First-principles data

trigonal Pt$_{4}$S$_{3}$Se$_{3}$Te$_{2}$ in P3m1, No. 156 | HSEsol | theoretical band gap 0.2 eV